the I adatom on Nb-precovered, Si-terminated NbSi<sub>2</sub>(10-12) (16.9 Nb/nm²) (1.53 nm² surface supercell) was studied in rev-vdW-DF2 (remark: the surface itself rearranges; the layer rearranges into a lower form than its reference; the layer is metastable), where its shortest I-Nb distance (adsorbate I, surface Nb) equals 2.93 Å.